According to HSE06 (partly with r2SCAN force constants) + T-matrix and Boltzmann transport, a Ti atom occupying a Si lattice site in β-SiC (charge state 0, 1×10²⁰ defects per cm³) (remark: the same calculation in r2SCAN missed its lab check; from a small supercell, whose images affect the defect strongly) has an average phonon-defect scattering rate at 2 THz due to force-constant changes only of 0.13 ns⁻¹, an average phonon-defect scattering rate at 3 THz due to force-constant changes only of 0.68 ns⁻¹, an average phonon-defect scattering rate at 4 THz due to force-constant changes only of 2.3 ns⁻¹, an average phonon-defect scattering rate at 6 THz due to force-constant changes only of 16 ns⁻¹, an average phonon-defect scattering rate at 8 THz due to force-constant changes only of 79 ns⁻¹ and an average phonon-defect scattering rate at 12 THz due to force-constant changes only of 25 ns⁻¹.
According to HSE06 (partly with r2SCAN force constants) + T-matrix and Boltzmann transport, an As atom occupying a N lattice site in beta-Si₃N₄ [P6₃/m, hexagonal] (1×10²⁰ cm⁻³ neutral defects, As relaxed away from the ideal 6h N position) (remark: the same calculation in r2SCAN missed its lab check; this method makes the pure crystal's conductivity far too high) has an average phonon-defect scattering rate at 2 THz due to force-constant changes only of 0.46 ns⁻¹, an average phonon-defect scattering rate at 3 THz due to force-constant changes only of 6.6 ns⁻¹, an average phonon-defect scattering rate at 4 THz due to force-constant changes only of 12 ns⁻¹, an average phonon-defect scattering rate at 6 THz due to force-constant changes only of 110 ns⁻¹, an average phonon-defect scattering rate at 8 THz due to force-constant changes only of 130 ns⁻¹ and an average phonon-defect scattering rate at 12 THz due to force-constant changes only of 110 ns⁻¹.
According to PBEsol (partly with r2SCAN force constants) + T-matrix and Boltzmann transport, a Li atom occupying an In lattice site in zinc indium gallium oxide ZnInGaO₄ [R3m, rhombohedral] (ordered cell, defect charge -2, defect density 1e20 cm⁻³, scattering by free carriers not included) (remark: the same calculation in r2SCAN missed its lab check on dopants that give free carriers; the defect's scattering is probably a little low; the real, disordered material conducts heat much less well; rough, as an atom is too loosely held to be harmonic) has an average phonon-defect scattering rate at 0.5 THz due to force-constant changes only of 0.083 ns⁻¹, an average phonon-defect scattering rate at 1 THz due to force-constant changes only of 1.4 ns⁻¹, an average phonon-defect scattering rate at 1.5 THz due to force-constant changes only of 43 ns⁻¹, an average phonon-defect scattering rate at 2 THz due to force-constant changes only of 24 ns⁻¹, an average phonon-defect scattering rate at 3 THz due to force-constant changes only of 62 ns⁻¹ and an average phonon-defect scattering rate at 4 THz due to force-constant changes only of 80 ns⁻¹.
According to HSE06 (partly with r2SCAN force constants) + T-matrix and Boltzmann transport, a Cu atom occupying an Al lattice site in aluminum arsenide AlAs (q = -2, defect density 1×10²⁰ cm⁻³, without phonon-carrier scattering) (remark: the same calculation in r2SCAN missed its lab check on dopants that give free carriers; the defect's scattering is probably a little low) has an average phonon-defect scattering rate at 0.5 THz due to force-constant changes only of 0.0075 ns⁻¹, an average phonon-defect scattering rate at 1 THz due to force-constant changes only of 0.13 ns⁻¹, an average phonon-defect scattering rate at 1.5 THz due to force-constant changes only of 0.88 ns⁻¹, an average phonon-defect scattering rate at 2 THz due to force-constant changes only of 6.1 ns⁻¹, an average phonon-defect scattering rate at 3 THz due to force-constant changes only of 62 ns⁻¹ and an average phonon-defect scattering rate at 4 THz due to force-constant changes only of 51 ns⁻¹.
At the r2SCAN + T-matrix and Boltzmann transport level, interstitial W in gallium arsenide GaAs (charge state 0, 1×10²⁰ defects per cm³) (remark: this method missed its lab check) shows an average phonon-defect scattering rate at 0.5 THz due to force-constant changes only of 0.052 ns⁻¹, an average phonon-defect scattering rate at 1 THz due to force-constant changes only of 1.2 ns⁻¹, an average phonon-defect scattering rate at 1.5 THz due to force-constant changes only of 27 ns⁻¹, an average phonon-defect scattering rate at 2 THz due to force-constant changes only of 140 ns⁻¹, an average phonon-defect scattering rate at 3 THz due to force-constant changes only of 99 ns⁻¹ and an average phonon-defect scattering rate at 4 THz due to force-constant changes only of 110 ns⁻¹.
According to r2SCAN + T-matrix and Boltzmann transport, a P atom occupying an O lattice site in magnesium oxide MgO (1 × 10²⁰ cm⁻³ neutral defects, each with 1 unpaired spin) (remark: this method missed its lab check; leaves out scattering by the defect's spin or reorientation; the change in the bonds probably reaches beyond the atoms calculated) has an average phonon-defect scattering rate at 2 THz due to force-constant changes only of 2.2 ns⁻¹, an average phonon-defect scattering rate at 3 THz due to force-constant changes only of 16 ns⁻¹, an average phonon-defect scattering rate at 4 THz due to force-constant changes only of 78 ns⁻¹, an average phonon-defect scattering rate at 6 THz due to force-constant changes only of 280 ns⁻¹, an average phonon-defect scattering rate at 8 THz due to force-constant changes only of 230 ns⁻¹ and an average phonon-defect scattering rate at 12 THz due to force-constant changes only of 260 ns⁻¹.
At the r2SCAN + T-matrix and Boltzmann transport level, a Si atom occupying a B lattice site in zinc-blende BN (q = +1, defect density 1×10²⁰ cm⁻³, without phonon-carrier scattering) (remark: this method missed its lab check on dopants that give free carriers; the defect's scattering is probably a little low) shows an average phonon-defect scattering rate at 3 THz due to force-constant changes only of 0.014 ns⁻¹, an average phonon-defect scattering rate at 4 THz due to force-constant changes only of 0.048 ns⁻¹, an average phonon-defect scattering rate at 6 THz due to force-constant changes only of 0.27 ns⁻¹, an average phonon-defect scattering rate at 8 THz due to force-constant changes only of 0.98 ns⁻¹, an average phonon-defect scattering rate at 12 THz due to force-constant changes only of 6.5 ns⁻¹ and an average phonon-defect scattering rate at 16 THz due to force-constant changes only of 32 ns⁻¹.
At the r2SCAN + T-matrix and Boltzmann transport level, interstitial C in aluminum nitride AlN (q = +2, defect density 1×10²⁰ cm⁻³, without phonon-carrier scattering) (remark: this method missed its lab check on dopants that give free carriers; the defect's scattering is probably a little low) shows an average phonon-defect scattering rate at 2 THz due to force-constant changes only of 2.6 ns⁻¹, an average phonon-defect scattering rate at 3 THz due to force-constant changes only of 21 ns⁻¹, an average phonon-defect scattering rate at 4 THz due to force-constant changes only of 190 ns⁻¹, an average phonon-defect scattering rate at 6 THz due to force-constant changes only of 160 ns⁻¹, an average phonon-defect scattering rate at 8 THz due to force-constant changes only of 150 ns⁻¹ and an average phonon-defect scattering rate at 12 THz due to force-constant changes only of 130 ns⁻¹.
At the HSE06 (partly with r2SCAN force constants) + T-matrix and Boltzmann transport level, an As atom occupying an O lattice site in α-Al₂O₃ [R-3c, rhombohedral] (q = +5, As relaxed off-site to a vacancy–interstitial-like geometry, no electron–phonon scattering, defect density 1e20 cm⁻³) (remark: the same calculation in r2SCAN missed its lab check on dopants that give free carriers; the defect's scattering is probably a little low; rough, as an atom is too loosely held to be harmonic) shows an average phonon-defect scattering rate at 2 THz due to force-constant changes only of 10 ns⁻¹, an average phonon-defect scattering rate at 3 THz due to force-constant changes only of 100 ns⁻¹, an average phonon-defect scattering rate at 4 THz due to force-constant changes only of 180 ns⁻¹, an average phonon-defect scattering rate at 6 THz due to force-constant changes only of 380 ns⁻¹, an average phonon-defect scattering rate at 8 THz due to force-constant changes only of 340 ns⁻¹ and an average phonon-defect scattering rate at 12 THz due to force-constant changes only of 320 ns⁻¹.
At the PBEsol (partly with r2SCAN force constants) + T-matrix and Boltzmann transport level, Pt on C's site in C [Fd-3m] (charge -1, 3 unpaired electrons, no free-carrier scattering, 1e20 defects/cm³) (remark: the same calculation in r2SCAN missed its lab check on dopants that give free carriers; leaves out scattering by the defect's spin or reorientation; from a small supercell, whose images affect the defect strongly) shows an average phonon-defect scattering rate at 4 THz due to force-constant changes only of 0.22 ns⁻¹, an average phonon-defect scattering rate at 6 THz due to force-constant changes only of 1.2 ns⁻¹, an average phonon-defect scattering rate at 8 THz due to force-constant changes only of 4.2 ns⁻¹, an average phonon-defect scattering rate at 12 THz due to force-constant changes only of 55 ns⁻¹, an average phonon-defect scattering rate at 16 THz due to force-constant changes only of 170 ns⁻¹ and an average phonon-defect scattering rate at 24 THz due to force-constant changes only of 110 ns⁻¹.
At the r2SCAN + T-matrix and Boltzmann transport level, a Si atom occupying a N lattice site in gallium nitride GaN (q = -1, defect density 1×10²⁰ cm⁻³, without phonon-carrier scattering) (remark: this method missed its lab check on dopants that give free carriers; the defect's scattering is probably a little low; the change in the bonds probably reaches beyond the atoms calculated) shows an average phonon-defect scattering rate at 1 THz due to force-constant changes only of 0.079 ns⁻¹, an average phonon-defect scattering rate at 1.5 THz due to force-constant changes only of 0.42 ns⁻¹, an average phonon-defect scattering rate at 2 THz due to force-constant changes only of 1.5 ns⁻¹, an average phonon-defect scattering rate at 3 THz due to force-constant changes only of 13 ns⁻¹, an average phonon-defect scattering rate at 4 THz due to force-constant changes only of 91 ns⁻¹ and an average phonon-defect scattering rate at 6 THz due to force-constant changes only of 69 ns⁻¹.
According to HSE06 (partly with r2SCAN force constants) + T-matrix and Boltzmann transport, a Ca atom occupying a Sn lattice site in rutile SnO₂ (q = -2, defect density 1×10²⁰ cm⁻³, without phonon-carrier scattering) (remark: the same calculation in r2SCAN missed its lab check on dopants that give free carriers; the defect's scattering is probably a little low) has an average phonon-defect scattering rate at 1.5 THz due to force-constant changes only of 0.67 ns⁻¹, an average phonon-defect scattering rate at 2 THz due to force-constant changes only of 3.6 ns⁻¹, an average phonon-defect scattering rate at 3 THz due to force-constant changes only of 56 ns⁻¹, an average phonon-defect scattering rate at 4 THz due to force-constant changes only of 55 ns⁻¹, an average phonon-defect scattering rate at 6 THz due to force-constant changes only of 96 ns⁻¹ and an average phonon-defect scattering rate at 8 THz due to force-constant changes only of 98 ns⁻¹.
According to HSE06 (partly with r2SCAN force constants) + T-matrix and Boltzmann transport, interstitial Mo in Si (charge state 0, 1×10²⁰ defects per cm³) (remark: the same calculation in r2SCAN missed its lab check; from a small supercell, whose images affect the defect strongly) has an average phonon-defect scattering rate at 1 THz due to force-constant changes only of 0.032 ns⁻¹, an average phonon-defect scattering rate at 1.5 THz due to force-constant changes only of 0.19 ns⁻¹, an average phonon-defect scattering rate at 2 THz due to force-constant changes only of 0.82 ns⁻¹, an average phonon-defect scattering rate at 3 THz due to force-constant changes only of 18 ns⁻¹, an average phonon-defect scattering rate at 4 THz due to force-constant changes only of 130 ns⁻¹ and an average phonon-defect scattering rate at 6 THz due to force-constant changes only of 140 ns⁻¹.
According to r2SCAN + T-matrix and Boltzmann transport, interstitial Cu in beta-Ga2O3 [C2/m] (charge +1, no free-carrier scattering, 1e20 defects/cm³) (remark: this method missed its lab check on dopants that give free carriers; the defect's scattering is probably a little low; the longest shear waves are probably too slow) has an average phonon-defect scattering rate at 1 THz due to force-constant changes only of 0.34 ns⁻¹.
According to HSE06 (partly with r2SCAN force constants) + T-matrix and Boltzmann transport, a F atom occupying an As lattice site in cubic BAs (1×10²⁰ cm⁻³ neutral defects, F displaced from the lattice site after relaxation) (remark: the same calculation in r2SCAN missed its lab check; from a small supercell, whose images affect the defect strongly) has an average phonon-defect scattering rate at 1.5 THz due to force-constant changes only of 3.2 ns⁻¹, an average phonon-defect scattering rate at 2 THz due to force-constant changes only of 300 ns⁻¹, an average phonon-defect scattering rate at 3 THz due to force-constant changes only of 39 ns⁻¹, an average phonon-defect scattering rate at 4 THz due to force-constant changes only of 100 ns⁻¹, an average phonon-defect scattering rate at 6 THz due to force-constant changes only of 83 ns⁻¹ and an average phonon-defect scattering rate at 8 THz due to force-constant changes only of 88 ns⁻¹.
At the HSE06 (partly with r2SCAN force constants) + T-matrix and Boltzmann transport level, Si on B's site in zinc-blende BP [F-43m] (charge +1, no free-carrier scattering, 1e20 defects/cm³) (remark: the same calculation in r2SCAN missed its lab check on dopants that give free carriers) shows an average phonon-defect scattering rate at 1.5 THz due to force-constant changes only of 0.010 ns⁻¹, an average phonon-defect scattering rate at 2 THz due to force-constant changes only of 0.033 ns⁻¹, an average phonon-defect scattering rate at 3 THz due to force-constant changes only of 0.18 ns⁻¹, an average phonon-defect scattering rate at 4 THz due to force-constant changes only of 0.68 ns⁻¹, an average phonon-defect scattering rate at 6 THz due to force-constant changes only of 6.9 ns⁻¹ and an average phonon-defect scattering rate at 8 THz due to force-constant changes only of 50 ns⁻¹.
According to HSE06 (partly with r2SCAN force constants) + T-matrix and Boltzmann transport, a substitutional N dopant in Ge (q = -1, defect density 1×10²⁰ cm⁻³, without phonon-carrier scattering) (remark: the same calculation in r2SCAN missed its lab check on dopants that give free carriers; from a small supercell, whose images affect the defect strongly; the force constants are rough) has an average phonon-defect scattering rate at 0.5 THz due to force-constant changes only of 0.049 ns⁻¹, an average phonon-defect scattering rate at 1 THz due to force-constant changes only of 0.86 ns⁻¹, an average phonon-defect scattering rate at 1.5 THz due to force-constant changes only of 5.6 ns⁻¹, an average phonon-defect scattering rate at 2 THz due to force-constant changes only of 28 ns⁻¹, an average phonon-defect scattering rate at 3 THz due to force-constant changes only of 25 ns⁻¹ and an average phonon-defect scattering rate at 4 THz due to force-constant changes only of 28 ns⁻¹.
According to HSE06 (partly with r2SCAN force constants) + T-matrix and Boltzmann transport, an In atom occupying a Ga lattice site in gallium phosphide GaP (charge state 0, 1×10²⁰ defects per cm³) (remark: the same calculation in r2SCAN missed its lab check) has an average phonon-defect scattering rate at 0.5 THz due to force-constant changes only of 0.0010 ns⁻¹, an average phonon-defect scattering rate at 1 THz due to force-constant changes only of 0.018 ns⁻¹, an average phonon-defect scattering rate at 1.5 THz due to force-constant changes only of 0.13 ns⁻¹, an average phonon-defect scattering rate at 2 THz due to force-constant changes only of 0.86 ns⁻¹ and an average phonon-defect scattering rate at 3 THz due to force-constant changes only of 20 ns⁻¹.
According to r2SCAN + T-matrix and Boltzmann transport, a Nb atom occupying an In lattice site in indium phosphide InP (charge state 0, 2 unpaired spins, defect concentration 1e20 cm⁻³) (remark: this method missed its lab check; leaves out scattering by the defect's spin or reorientation) has an average phonon-defect scattering rate at 0.5 THz due to force-constant changes only of 0.014 ns⁻¹, an average phonon-defect scattering rate at 1 THz due to force-constant changes only of 0.34 ns⁻¹, an average phonon-defect scattering rate at 1.5 THz due to force-constant changes only of 3.4 ns⁻¹, an average phonon-defect scattering rate at 2 THz due to force-constant changes only of 20 ns⁻¹ and an average phonon-defect scattering rate at 3 THz due to force-constant changes only of 14 ns⁻¹.
According to r2SCAN + T-matrix and Boltzmann transport, a Be atom occupying a Si lattice site in zinc-blende Ge₀.₅Si₀.₅ [F-43m, cubic] (ordered cell, defect charge -2, defect density 1e20 cm⁻³, scattering by free carriers not included) (remark: this method missed its lab check on dopants that give free carriers; the change in the bonds probably reaches beyond the atoms calculated; the real, disordered material conducts heat much less well) has an average phonon-defect scattering rate at 0.5 THz due to force-constant changes only of 0.0035 ns⁻¹, an average phonon-defect scattering rate at 1 THz due to force-constant changes only of 0.059 ns⁻¹, an average phonon-defect scattering rate at 1.5 THz due to force-constant changes only of 0.34 ns⁻¹, an average phonon-defect scattering rate at 2 THz due to force-constant changes only of 1.5 ns⁻¹, an average phonon-defect scattering rate at 3 THz due to force-constant changes only of 16 ns⁻¹ and an average phonon-defect scattering rate at 4 THz due to force-constant changes only of 15 ns⁻¹.
At the HSE06 (partly with r2SCAN force constants) + T-matrix and Boltzmann transport level, interstitial As in bixbyite In₂O₃ (q = +3, defect density 1×10²⁰ cm⁻³, without phonon-carrier scattering) (remark: the same calculation in r2SCAN missed its lab check on dopants that give free carriers; the defect's scattering is probably a little low; rough, as an atom is too loosely held to be harmonic) shows an average phonon-defect scattering rate at 0.5 THz due to force-constant changes only of 820 ns⁻¹, an average phonon-defect scattering rate at 1 THz due to force-constant changes only of 54 ns⁻¹, an average phonon-defect scattering rate at 1.5 THz due to force-constant changes only of 72 ns⁻¹, an average phonon-defect scattering rate at 2 THz due to force-constant changes only of 150 ns⁻¹, an average phonon-defect scattering rate at 3 THz due to force-constant changes only of 150 ns⁻¹ and an average phonon-defect scattering rate at 4 THz due to force-constant changes only of 140 ns⁻¹.
At the PBEsol (partly with r2SCAN force constants) + T-matrix and Boltzmann transport level, F on As's site in zinc-blende InAs [F-43m] (charge +2, F relaxed off the site, no free-carrier scattering, 1e20 defects/cm³) (remark: the same calculation in r2SCAN missed its lab check on dopants that give free carriers; the defect's scattering is probably a little low; the host's gap nearly or wholly closes in this functional; rough, as a distortion around the defect is nearly unstable) shows an average phonon-defect scattering rate at 0.5 THz due to force-constant changes only of 1.6 ns⁻¹, an average phonon-defect scattering rate at 1 THz due to force-constant changes only of 94 ns⁻¹, an average phonon-defect scattering rate at 1.5 THz due to force-constant changes only of 73 ns⁻¹ and an average phonon-defect scattering rate at 2 THz due to force-constant changes only of 78 ns⁻¹.
According to PBEsol (partly with r2SCAN force constants) + T-matrix and Boltzmann transport, an In atom occupying a Hf lattice site in monoclinic HfO₂ [P2₁/c, monoclinic] (q = -1, defect density 1×10²⁰ cm⁻³, without phonon-carrier scattering) (remark: the same calculation in r2SCAN missed its lab check on dopants that give free carriers; the defect's scattering is probably a little low; the host's anharmonic force constants fit less well than usual) has an average phonon-defect scattering rate at 1.5 THz due to force-constant changes only of 1.2 ns⁻¹, an average phonon-defect scattering rate at 2 THz due to force-constant changes only of 4.4 ns⁻¹, an average phonon-defect scattering rate at 3 THz due to force-constant changes only of 21 ns⁻¹, an average phonon-defect scattering rate at 4 THz due to force-constant changes only of 24 ns⁻¹, an average phonon-defect scattering rate at 6 THz due to force-constant changes only of 35 ns⁻¹ and an average phonon-defect scattering rate at 8 THz due to force-constant changes only of 46 ns⁻¹.